alpha-Ga2O3 (R-3c), P on Ga's site, neutral, 1e20 defects/cm³
functional: r2SCAN + T-matrix and Boltzmann transport
remark: this method missed its lab check
mean phonon-defect scattering rate at 1.5 THz (force-constant perturbation only): 1.4 ns⁻¹
mean phonon-defect scattering rate at 2 THz (force-constant perturbation only): 5.0 ns⁻¹
mean phonon-defect scattering rate at 3 THz (force-constant perturbation only): 59 ns⁻¹
mean phonon-defect scattering rate at 4 THz (force-constant perturbation only): 100 ns⁻¹
mean phonon-defect scattering rate at 6 THz (force-constant perturbation only): 100 ns⁻¹
mean phonon-defect scattering rate at 8 THz (force-constant perturbation only): 120 ns⁻¹

zincblende indium monoarsenide, Y_In, neutral defects at 1e20 cm⁻³
functional: PBEsol (partly with r2SCAN force constants) + T-matrix and Boltzmann transport
remark: the same calculation in r2SCAN missed its lab check; the host's gap nearly or wholly closes in this functional
mean phonon-defect scattering rate at 0.5 THz (force-constant perturbation only): 0.46 ns⁻¹
mean phonon-defect scattering rate at 1 THz (force-constant perturbation only): 31 ns⁻¹
mean phonon-defect scattering rate at 1.5 THz (force-constant perturbation only): 49 ns⁻¹
mean phonon-defect scattering rate at 2 THz (force-constant perturbation only): 26 ns⁻¹

zinc-blende ZnSe (F-43m), Be on Zn's site, neutral, 1e20 defects/cm³
functional: r2SCAN + T-matrix and Boltzmann transport
remark: this method missed its lab check; a lower structure may have been missed; this charge state may not be the stable one
mean phonon-defect scattering rate at 0.5 THz (force-constant perturbation only): 0.0098 ns⁻¹
mean phonon-defect scattering rate at 1 THz (force-constant perturbation only): 0.25 ns⁻¹
mean phonon-defect scattering rate at 1.5 THz (force-constant perturbation only): 2.3 ns⁻¹
mean phonon-defect scattering rate at 2 THz (force-constant perturbation only): 14 ns⁻¹
mean phonon-defect scattering rate at 3 THz (force-constant perturbation only): 41 ns⁻¹

wurtzite zinc monoxide (P6₃mc, no. 186), Ta_Zn, N_defect = 1e20 cm^-3, charge state +3, free-carrier scattering omitted
functional: HSE06 (partly with r2SCAN force constants) + T-matrix and Boltzmann transport
remark: the same calculation in r2SCAN missed its lab check on dopants that give free carriers; the defect's scattering is probably a little low
mean phonon-defect scattering rate at 1.5 THz (force-constant perturbation only): 23 ns⁻¹
mean phonon-defect scattering rate at 2 THz (force-constant perturbation only): 70 ns⁻¹
mean phonon-defect scattering rate at 3 THz (force-constant perturbation only): 110 ns⁻¹
mean phonon-defect scattering rate at 4 THz (force-constant perturbation only): 110 ns⁻¹

wurtzite GaN (P63mc), Pb on Ga's site, charge +1, no free-carrier scattering, 1e20 defects/cm³
functional: PBEsol (partly with r2SCAN force constants) + T-matrix and Boltzmann transport
remark: the same calculation in r2SCAN missed its lab check on dopants that give free carriers; the defect's scattering is probably a little low; from a small supercell, whose images affect the defect strongly
mean phonon-defect scattering rate at 1 THz (force-constant perturbation only): 0.017 ns⁻¹
mean phonon-defect scattering rate at 1.5 THz (force-constant perturbation only): 0.098 ns⁻¹
mean phonon-defect scattering rate at 2 THz (force-constant perturbation only): 0.38 ns⁻¹
mean phonon-defect scattering rate at 3 THz (force-constant perturbation only): 3.4 ns⁻¹
mean phonon-defect scattering rate at 4 THz (force-constant perturbation only): 40 ns⁻¹
mean phonon-defect scattering rate at 6 THz (force-constant perturbation only): 18 ns⁻¹

elemental silicon-I, Y_Si, defect charge -1, Y in a relaxed off-site position, scattering by free carriers excluded, 1e20 defects per cm³
functional: HSE06 (partly with r2SCAN force constants) + T-matrix and Boltzmann transport
remark: the same calculation in r2SCAN missed its lab check on dopants that give free carriers; from a small supercell, whose images affect the defect strongly; rough, as an atom is too loosely held to be harmonic
mean phonon-defect scattering rate at 1 THz (force-constant perturbation only): 1.7 ns⁻¹
mean phonon-defect scattering rate at 1.5 THz (force-constant perturbation only): 210 ns⁻¹
mean phonon-defect scattering rate at 2 THz (force-constant perturbation only): 32 ns⁻¹
mean phonon-defect scattering rate at 3 THz (force-constant perturbation only): 130 ns⁻¹
mean phonon-defect scattering rate at 4 THz (force-constant perturbation only): 230 ns⁻¹
mean phonon-defect scattering rate at 6 THz (force-constant perturbation only): 170 ns⁻¹

cubic boron monoarsenide (F4̄3m, no. 216), Sn_As, N_defect = 1e20 cm^-3, charge state -1, free-carrier scattering omitted
functional: r2SCAN + T-matrix and Boltzmann transport
remark: this method missed its lab check on dopants that give free carriers
mean phonon-defect scattering rate at 1.5 THz (force-constant perturbation only): 0.017 ns⁻¹
mean phonon-defect scattering rate at 2 THz (force-constant perturbation only): 0.055 ns⁻¹
mean phonon-defect scattering rate at 3 THz (force-constant perturbation only): 0.44 ns⁻¹
mean phonon-defect scattering rate at 4 THz (force-constant perturbation only): 5.0 ns⁻¹
mean phonon-defect scattering rate at 6 THz (force-constant perturbation only): 18 ns⁻¹
mean phonon-defect scattering rate at 8 THz (force-constant perturbation only): 8.4 ns⁻¹

IGZO (R3m, no. 160), Ca_In, ordered cell, defect charge -1, defect density 1e20 cm⁻³, scattering by free carriers not included
functional: PBEsol (partly with r2SCAN force constants) + T-matrix and Boltzmann transport
remark: the same calculation in r2SCAN missed its lab check on dopants that give free carriers; the defect's scattering is probably a little low; the real, disordered material conducts heat much less well
mean phonon-defect scattering rate at 0.5 THz (force-constant perturbation only): 0.0064 ns⁻¹
mean phonon-defect scattering rate at 1 THz (force-constant perturbation only): 0.089 ns⁻¹
mean phonon-defect scattering rate at 1.5 THz (force-constant perturbation only): 0.45 ns⁻¹
mean phonon-defect scattering rate at 2 THz (force-constant perturbation only): 29 ns⁻¹
mean phonon-defect scattering rate at 3 THz (force-constant perturbation only): 15 ns⁻¹
mean phonon-defect scattering rate at 4 THz (force-constant perturbation only): 19 ns⁻¹

zinc-blende GaAs (F-43m), C on Ga's site, charge -1, no free-carrier scattering, 1e20 defects/cm³
functional: r2SCAN + T-matrix and Boltzmann transport
remark: this method missed its lab check on dopants that give free carriers; the defect's scattering is probably a little low
mean phonon-defect scattering rate at 0.5 THz (force-constant perturbation only): 0.13 ns⁻¹
mean phonon-defect scattering rate at 1 THz (force-constant perturbation only): 2.9 ns⁻¹
mean phonon-defect scattering rate at 1.5 THz (force-constant perturbation only): 26 ns⁻¹
mean phonon-defect scattering rate at 2 THz (force-constant perturbation only): 60 ns⁻¹
mean phonon-defect scattering rate at 3 THz (force-constant perturbation only): 22 ns⁻¹
mean phonon-defect scattering rate at 4 THz (force-constant perturbation only): 65 ns⁻¹

rocksalt magnesium monoxide, Au_Mg, defect conc. 1E20/cm3, q = +1, 2 unpaired e⁻, excl. free-carrier scattering
functional: PBEsol (partly with r2SCAN force constants) + T-matrix and Boltzmann transport
remark: the same calculation in r2SCAN missed its lab check on dopants that give free carriers; the defect's scattering is probably a little low; leaves out scattering by the defect's spin or reorientation
mean phonon-defect scattering rate at 2 THz (force-constant perturbation only): 0.14 ns⁻¹
mean phonon-defect scattering rate at 3 THz (force-constant perturbation only): 0.71 ns⁻¹
mean phonon-defect scattering rate at 4 THz (force-constant perturbation only): 2.2 ns⁻¹
mean phonon-defect scattering rate at 6 THz (force-constant perturbation only): 9.9 ns⁻¹
mean phonon-defect scattering rate at 8 THz (force-constant perturbation only): 47 ns⁻¹
mean phonon-defect scattering rate at 12 THz (force-constant perturbation only): 150 ns⁻¹

zincblende GeSi (F4̄3m, no. 216), Re_Si, ordered cell, defect charge -1, defect density 1e20 cm⁻³, scattering by free carriers not included
functional: r2SCAN + T-matrix and Boltzmann transport
remark: this method missed its lab check on dopants that give free carriers; the real, disordered material conducts heat much less well
mean phonon-defect scattering rate at 0.5 THz (force-constant perturbation only): 0.0053 ns⁻¹
mean phonon-defect scattering rate at 1 THz (force-constant perturbation only): 0.088 ns⁻¹
mean phonon-defect scattering rate at 1.5 THz (force-constant perturbation only): 0.53 ns⁻¹
mean phonon-defect scattering rate at 2 THz (force-constant perturbation only): 2.6 ns⁻¹
mean phonon-defect scattering rate at 3 THz (force-constant perturbation only): 49 ns⁻¹
mean phonon-defect scattering rate at 4 THz (force-constant perturbation only): 31 ns⁻¹

corundum (aluminium oxide), As_Al, neutral defects at 1e20 cm⁻³
functional: PBEsol (partly with r2SCAN force constants) + T-matrix and Boltzmann transport
remark: the same calculation in r2SCAN missed its lab check
mean phonon-defect scattering rate at 2 THz (force-constant perturbation only): 0.41 ns⁻¹
mean phonon-defect scattering rate at 3 THz (force-constant perturbation only): 2.2 ns⁻¹
mean phonon-defect scattering rate at 4 THz (force-constant perturbation only): 7.8 ns⁻¹
mean phonon-defect scattering rate at 6 THz (force-constant perturbation only): 77 ns⁻¹
mean phonon-defect scattering rate at 8 THz (force-constant perturbation only): 130 ns⁻¹
mean phonon-defect scattering rate at 12 THz (force-constant perturbation only): 120 ns⁻¹

B3 aluminum monophosphide, H_P, defect charge +2, H in a relaxed off-site position, scattering by free carriers excluded, 1e20 defects per cm³
functional: r2SCAN + T-matrix and Boltzmann transport
remark: this method missed its lab check on dopants that give free carriers; the defect's scattering is probably a little low
mean phonon-defect scattering rate at 1 THz (force-constant perturbation only): 0.47 ns⁻¹
mean phonon-defect scattering rate at 1.5 THz (force-constant perturbation only): 3.0 ns⁻¹
mean phonon-defect scattering rate at 2 THz (force-constant perturbation only): 14 ns⁻¹
mean phonon-defect scattering rate at 3 THz (force-constant perturbation only): 190 ns⁻¹
mean phonon-defect scattering rate at 4 THz (force-constant perturbation only): 140 ns⁻¹
mean phonon-defect scattering rate at 6 THz (force-constant perturbation only): 84 ns⁻¹

4H-SiC (P63mc), Ta on Si's site, 4H polytype, quasi-cubic (k) Si site, charge +1, no free-carrier scattering, 1e20 defects/cm³
functional: r2SCAN + T-matrix and Boltzmann transport
remark: this method missed its lab check on dopants that give free carriers; the defect's scattering is probably a little low
mean phonon-defect scattering rate at 2 THz (force-constant perturbation only): 0.20 ns⁻¹
mean phonon-defect scattering rate at 3 THz (force-constant perturbation only): 1.1 ns⁻¹
mean phonon-defect scattering rate at 4 THz (force-constant perturbation only): 3.7 ns⁻¹
mean phonon-defect scattering rate at 6 THz (force-constant perturbation only): 29 ns⁻¹
mean phonon-defect scattering rate at 8 THz (force-constant perturbation only): 88 ns⁻¹
mean phonon-defect scattering rate at 12 THz (force-constant perturbation only): 31 ns⁻¹

zincblende indium monophosphide, As_In, neutral defects at 1e20 cm⁻³
functional: PBEsol (partly with r2SCAN force constants) + T-matrix and Boltzmann transport
remark: the same calculation in r2SCAN missed its lab check; from a small supercell, whose images affect the defect strongly
mean phonon-defect scattering rate at 0.5 THz (force-constant perturbation only): 0.65 ns⁻¹
mean phonon-defect scattering rate at 1 THz (force-constant perturbation only): 24 ns⁻¹
mean phonon-defect scattering rate at 1.5 THz (force-constant perturbation only): 110 ns⁻¹
mean phonon-defect scattering rate at 2 THz (force-constant perturbation only): 40 ns⁻¹
mean phonon-defect scattering rate at 3 THz (force-constant perturbation only): 6.7 ns⁻¹

carbon (Fd3̄m, no. 227), Al_C, N_defect = 1e20 cm^-3, charge state -1, free-carrier scattering omitted
functional: HSE06 (partly with r2SCAN force constants) + T-matrix and Boltzmann transport
remark: the same calculation in r2SCAN missed its lab check on dopants that give free carriers
mean phonon-defect scattering rate at 4 THz (force-constant perturbation only): 0.18 ns⁻¹
mean phonon-defect scattering rate at 6 THz (force-constant perturbation only): 0.98 ns⁻¹
mean phonon-defect scattering rate at 8 THz (force-constant perturbation only): 3.4 ns⁻¹
mean phonon-defect scattering rate at 12 THz (force-constant perturbation only): 28 ns⁻¹
mean phonon-defect scattering rate at 16 THz (force-constant perturbation only): 200 ns⁻¹
mean phonon-defect scattering rate at 24 THz (force-constant perturbation only): 98 ns⁻¹

wurtzite aluminium nitride (P6₃mc, no. 186), Mgᵢ, N_defect = 1e20 cm^-3, charge state +2, free-carrier scattering omitted
functional: HSE06 (partly with r2SCAN force constants) + T-matrix and Boltzmann transport
remark: the same calculation in r2SCAN missed its lab check on dopants that give free carriers; the defect's scattering is probably a little low
mean phonon-defect scattering rate at 2 THz (force-constant perturbation only): 0.20 ns⁻¹
mean phonon-defect scattering rate at 3 THz (force-constant perturbation only): 1.2 ns⁻¹
mean phonon-defect scattering rate at 4 THz (force-constant perturbation only): 4.1 ns⁻¹
mean phonon-defect scattering rate at 6 THz (force-constant perturbation only): 110 ns⁻¹
mean phonon-defect scattering rate at 8 THz (force-constant perturbation only): 130 ns⁻¹
mean phonon-defect scattering rate at 12 THz (force-constant perturbation only): 190 ns⁻¹

β-Si3N4 (P63/m), Sn on Si's site, charge -2, Sn relaxed off the site, like an interstitial beside a vacancy, no free-carrier scattering, 1e20 defects/cm³
functional: PBEsol (partly with r2SCAN force constants) + T-matrix and Boltzmann transport
remark: the same calculation in r2SCAN missed its lab check on dopants that give free carriers; the defect's scattering is probably a little low; this method makes the pure crystal's conductivity far too high
mean phonon-defect scattering rate at 2 THz (force-constant perturbation only): 1.6 ns⁻¹
mean phonon-defect scattering rate at 3 THz (force-constant perturbation only): 19 ns⁻¹
mean phonon-defect scattering rate at 4 THz (force-constant perturbation only): 22 ns⁻¹
mean phonon-defect scattering rate at 6 THz (force-constant perturbation only): 160 ns⁻¹
mean phonon-defect scattering rate at 8 THz (force-constant perturbation only): 190 ns⁻¹
mean phonon-defect scattering rate at 12 THz (force-constant perturbation only): 160 ns⁻¹

diamond-cubic germanium (Fd3̄m, no. 227), Re_Ge, N_defect = 1e20 cm^-3, charge state -1, free-carrier scattering omitted
functional: PBEsol (partly with r2SCAN force constants) + T-matrix and Boltzmann transport
remark: the same calculation in r2SCAN missed its lab check on dopants that give free carriers; the host's gap nearly or wholly closes in this functional
mean phonon-defect scattering rate at 0.5 THz (force-constant perturbation only): 0.024 ns⁻¹
mean phonon-defect scattering rate at 1 THz (force-constant perturbation only): 0.54 ns⁻¹
mean phonon-defect scattering rate at 1.5 THz (force-constant perturbation only): 12 ns⁻¹
mean phonon-defect scattering rate at 2 THz (force-constant perturbation only): 72 ns⁻¹
mean phonon-defect scattering rate at 3 THz (force-constant perturbation only): 50 ns⁻¹
mean phonon-defect scattering rate at 4 THz (force-constant perturbation only): 4.9 ns⁻¹

wurtzite beryllium monoxide (P6₃mc, no. 186), In_Be, N_defect = 1e20 cm^-3, charge state -1, free-carrier scattering omitted
functional: r2SCAN + T-matrix and Boltzmann transport
remark: this method missed its lab check on dopants that give free carriers; the defect's scattering is probably a little low
mean phonon-defect scattering rate at 3 THz (force-constant perturbation only): 4.0 ns⁻¹
mean phonon-defect scattering rate at 4 THz (force-constant perturbation only): 17 ns⁻¹
mean phonon-defect scattering rate at 6 THz (force-constant perturbation only): 260 ns⁻¹
mean phonon-defect scattering rate at 8 THz (force-constant perturbation only): 210 ns⁻¹
mean phonon-defect scattering rate at 12 THz (force-constant perturbation only): 180 ns⁻¹
mean phonon-defect scattering rate at 16 THz (force-constant perturbation only): 240 ns⁻¹

zinc-blende AlAs (F-43m), O on As's site, charge +1, O relaxed off the site, no free-carrier scattering, 1e20 defects/cm³
functional: PBEsol (partly with r2SCAN force constants) + T-matrix and Boltzmann transport
remark: the same calculation in r2SCAN missed its lab check on dopants that give free carriers; the defect's scattering is probably a little low
mean phonon-defect scattering rate at 0.5 THz (force-constant perturbation only): 0.046 ns⁻¹
mean phonon-defect scattering rate at 1 THz (force-constant perturbation only): 1.0 ns⁻¹
mean phonon-defect scattering rate at 1.5 THz (force-constant perturbation only): 9.9 ns⁻¹
mean phonon-defect scattering rate at 2 THz (force-constant perturbation only): 65 ns⁻¹
mean phonon-defect scattering rate at 3 THz (force-constant perturbation only): 100 ns⁻¹
mean phonon-defect scattering rate at 4 THz (force-constant perturbation only): 120 ns⁻¹

monoclinic HfO2 (P21/c), In on Hf's site, charge -1, no free-carrier scattering, 1e20 defects/cm³
functional: r2SCAN + T-matrix and Boltzmann transport
remark: this method missed its lab check on dopants that give free carriers; the defect's scattering is probably a little low; the host's anharmonic force constants fit less well than usual
mean phonon-defect scattering rate at 1.5 THz (force-constant perturbation only): 1.0 ns⁻¹
mean phonon-defect scattering rate at 2 THz (force-constant perturbation only): 3.5 ns⁻¹
mean phonon-defect scattering rate at 3 THz (force-constant perturbation only): 18 ns⁻¹
mean phonon-defect scattering rate at 4 THz (force-constant perturbation only): 20 ns⁻¹
mean phonon-defect scattering rate at 6 THz (force-constant perturbation only): 31 ns⁻¹
mean phonon-defect scattering rate at 8 THz (force-constant perturbation only): 45 ns⁻¹

zincblende boron monophosphide, Alᵢ, N_defect = 1e20 cm^-3, charge state +3, free-carrier scattering omitted
functional: PBEsol (partly with r2SCAN force constants) + T-matrix and Boltzmann transport
remark: the same calculation in r2SCAN missed its lab check on dopants that give free carriers; from a small supercell, whose images affect the defect strongly
mean phonon-defect scattering rate at 1.5 THz (force-constant perturbation only): 0.019 ns⁻¹
mean phonon-defect scattering rate at 2 THz (force-constant perturbation only): 0.061 ns⁻¹
mean phonon-defect scattering rate at 3 THz (force-constant perturbation only): 0.34 ns⁻¹
mean phonon-defect scattering rate at 4 THz (force-constant perturbation only): 1.3 ns⁻¹
mean phonon-defect scattering rate at 6 THz (force-constant perturbation only): 14 ns⁻¹
mean phonon-defect scattering rate at 8 THz (force-constant perturbation only): 76 ns⁻¹

tetragonal germanium oxide, In_Ge, N_defect = 1e20 cm^-3, charge state -1, free-carrier scattering omitted
functional: PBEsol (partly with r2SCAN force constants) + T-matrix and Boltzmann transport
remark: the same calculation in r2SCAN missed its lab check on dopants that give free carriers; the defect's scattering is probably a little low
mean phonon-defect scattering rate at 1.5 THz (force-constant perturbation only): 0.32 ns⁻¹
mean phonon-defect scattering rate at 2 THz (force-constant perturbation only): 0.90 ns⁻¹
mean phonon-defect scattering rate at 3 THz (force-constant perturbation only): 10 ns⁻¹
mean phonon-defect scattering rate at 4 THz (force-constant perturbation only): 73 ns⁻¹
mean phonon-defect scattering rate at 6 THz (force-constant perturbation only): 68 ns⁻¹
mean phonon-defect scattering rate at 8 THz (force-constant perturbation only): 100 ns⁻¹

B3 aluminium antimonide, O_Sb, defect charge -1, O in a relaxed off-site position, scattering by free carriers excluded, 1e20 defects per cm³
functional: PBEsol (partly with r2SCAN force constants) + T-matrix and Boltzmann transport
remark: the same calculation in r2SCAN missed its lab check on dopants that give free carriers; the defect's scattering is probably a little low
mean phonon-defect scattering rate at 0.5 THz (force-constant perturbation only): 0.74 ns⁻¹
mean phonon-defect scattering rate at 1 THz (force-constant perturbation only): 30 ns⁻¹
mean phonon-defect scattering rate at 1.5 THz (force-constant perturbation only): 74 ns⁻¹
mean phonon-defect scattering rate at 2 THz (force-constant perturbation only): 110 ns⁻¹
mean phonon-defect scattering rate at 3 THz (force-constant perturbation only): 140 ns⁻¹

c-boron nitride, Pᵢ, N_defect = 1e20 cm^-3, charge state +3, free-carrier scattering omitted
functional: PBEsol (partly with r2SCAN force constants) + T-matrix and Boltzmann transport
remark: the same calculation in r2SCAN missed its lab check on dopants that give free carriers; the defect's scattering is probably a little low; from a small supercell, whose images affect the defect strongly
mean phonon-defect scattering rate at 3 THz (force-constant perturbation only): 0.75 ns⁻¹
mean phonon-defect scattering rate at 4 THz (force-constant perturbation only): 2.6 ns⁻¹
mean phonon-defect scattering rate at 6 THz (force-constant perturbation only): 19 ns⁻¹
mean phonon-defect scattering rate at 8 THz (force-constant perturbation only): 97 ns⁻¹
mean phonon-defect scattering rate at 12 THz (force-constant perturbation only): 240 ns⁻¹
mean phonon-defect scattering rate at 16 THz (force-constant perturbation only): 160 ns⁻¹